Computed values

The (001) surface of wilkmanite (Ni3Se4) (C2/m) (5.3 Å film) was studied in PBEsol, where its work function φ equals 5.18 eV. Within PBEsol, tetragonal ordered CdTe$_{0.5}$Se$_{0.5}$ (P$\bar{4}$m2) is found to have a Hill-averaged shear modulus G$_H$ of 14.70 GPa, an aggregate Young's modulus Y (VRH) of 39.88 GPa, a VRH Poisson's ratio of 0.356, a longitudinal wave velocity of the polycrystalline aggregate of 3.388 km s⁻¹, a transverse acoustic velocity v$_T$ in polycrystalline form of 1.600 km s⁻¹ and a Debye temperature from elastic wave velocities of 170.3 K. Within TPSS, rhombohedral Ni$_2$Al$_5$ (R$\bar{3}$m) is found to have a density of states N(E) averaged over approximately E$_F$ ± 0.4 eV of 0.410 states/eV per atom. Within PBE, boron at the carbon position (B$_{\mathrm{C}}$) (next to 4 V and 2 W) in orthorhombic WVC$_2$ (Pmm2) (25% B) is found to have an a-axis lattice constant of 2.820 Å, a unit-cell parameter b of 2.893 Å, a lattice constant c of 5.009 Å, an average distance from the dopant site to its 6 nearest neighbors of 2.191 Å and a relative change in mean atomic volume of 2.525 %. Ag substituting for Mg in MgPbO3 (R3c) (25% Ag) was studied in HSE06, where its calculated electronic gap between occupied and empty levels equals 0.000 eV, its net spin magnetization integrated over the cell equals 1.074 Bohr magnetons and its maximum atom-resolved spin moment equals 0.487 Bohr magnetons. A (11$\bar{2}$0)-oriented film of MgAl (about 9 Å thick ({110} on the underlying cubic axes), with Pb for the outermost Mg) was studied in PBE, where its calculated energy gap equals 0.00 eV. A neutral Ga-on-Cd antisite (site 2 of 2) in LiCdGa2 (P2/m) (24-atom cell) was studied in PBE, where its density of states N(E) averaged over approximately E$_F$ ± 0.4 eV equals 0.340 states/eV per atom. A neutral germanium interstitial (Ge$_{\mathrm{i}}$) in 4H-germanium (P6$_3$/mmc) (32-atom cell) was studied in PBEsol (remark: doubtful: the moment doesn't fit the electron count, so bands are partly filled on this k-mesh), where its net spin magnetization integrated over the cell equals 0.668 Bohr magnetons and its maximum atom-resolved spin moment equals 0.104 Bohr magnetons. The (11-20) surface of InGaAs2 (P3m1) (8.3 Å film) was studied in PET-OMat-S (machine-learned potential), where its surface energy σ equals 0.39 J m-2. Within PBE, the (010) surface of Ta2NbCN2 (Amm2) (13.8 Å film) is found to have an average nearest-neighbor distance ⟨d$_{NN}$⟩ of 2.073 Å, a vertical distance between the film's topmost and bottommost nuclei of 12.90 Å and a shortest interatomic distance d$_{min}$ of 1.979 Å. the orthorhombic lanthanum indate(001) surface (Pnma) (5.8 Å film) was studied in PBE, where its CBM depth below vacuum equals 2.58 eV. A 2D form of rhombohedral molybdenum(IV) sulfide (3 layers) was studied in PBEsol, where its calculated minimum direct band gap equals 1.640 eV. Chlorine at the bromine position (ClBr) in a sheet of MoAsBr (1 in 12) was studied in LDA (remark: doubtful), where its CBM depth below vacuum equals 5.32 eV. The (111) surface of diamond (carbon) (12.3 Å film, hydrogen-capped) was studied in PBE, where its ionization energy equals 3.43 eV. Within PBE, monoclinic HfWO$_4$ (Pc) is found to have a mass density of 10.59 g/cc, an average nearest-neighbor distance ⟨d$_{NN}$⟩ of 2.059 Å, an a-axis lattice constant of 5.063 Å, a unit-cell parameter b of 5.069 Å, a lattice constant c of 5.330 Å and an interaxial angle β in the conventional cell of 102.2 degrees. monoclinic SnGeSi$_4$ (Cm) was studied in PET-OMAD-S (machine-learned potential), where its Debye temperature from elastic wave velocities equals 373.8 K.